Calculated properties

WP₂ (C2/m), phosphorus-site chlorine (6-fold site), 1 in 24
functional: DFT-r2SCAN
density of states within about 0.4 eV of the Fermi level: 0.348 states/eV per atom

LiLaPtSn (F-43m), Ir substituting for Pt, 1 in 8
functional: PET-OMat-S (machine-learned potential)
substitution energy: 1.05 eV

Hf6GaBi2 (P-62m), neutral Bi vacancy, 27-atom cell, from the pure elements
functional: DFT-HSE06
remark: doubtful: it includes the strain energy of another functional's geometry
formation energy: 3.96 eV

TiPbO₃ (P2₁/m)
functional: SCAN+rVV10
formation energy: -2.53 eV/atom
experiment: TiPbO3 (distorted CaTiO3 type, P4mm): formation enthalpy -286.5 kcal/mol (298 K)

WNbVCrC3 (Pm)
functional: DFT-PBEsol
calculated band gap: 0.00 eV

Ga₂Ir₂ScMg (112̄0) surface (P3̄m1), 6.5 Å film
functional: DFT-r2SCAN
mean distance to the nearest neighbour: 2.572 Å
distance between the film's outermost nuclei: 4.662 Å
shortest distance between two atoms: 2.422 Å

Cu3SbS4 (Pmn21)
functional: DFT-PBEsol
lattice constant a: 7.513 Å
lattice constant b: 6.490 Å
lattice constant c: 6.221 Å
density: 4.825 g/cm³
mean distance to the nearest neighbour: 2.282 Å
mean distance from Cu to its 4 nearest neighbours: 2.266 Å
experiment: Cu3SbS4 (famatinite, I-42m): density 4.687 g/cm³ (299 K, X-ray density)

IrNb₂HfO₈ (Cmmm), neutral hafnium antisite on the niobium site, 24-atom cell, from the pure elements
functional: optB88-vdW
remark: doubtful: it includes the strain energy of another functional's geometry
formation energy: -2.28 eV